* diamond cubic Si (Fd-3m), Pt on Si's site, net spin 0 μB at charge +2 and 1 μB at charge +1: HISS (remark: such values missed their lab check) vertical luminescence energy for conduction-band electron capture, initial defect charge +2 1.17 eV, Franck-Condon photoionization energy for hole release from charge +2 0.25 eV